{"compound": "diamond-cubic germanium", "space_group": "Fd-3m", "system": "substitutional gadolinium atom", "method": "HSE", "distance from the Gd atom to its nearest neighbour, Ge (charge +1) [Å]": 2.73, "displacement of the Gd atom from the lattice site (charge +1) [Å]": 1.19, "distance from the Gd atom to its nearest neighbour, Ge (charge 0) [Å]": 2.75, "displacement of the Gd atom from the lattice site (charge 0) [Å]": 1.13, "distance from the Gd atom to its nearest neighbour, Ge (charge -1) [Å]": 2.79, "displacement of the Gd atom from the lattice site (charge -1) [Å]": 1.16}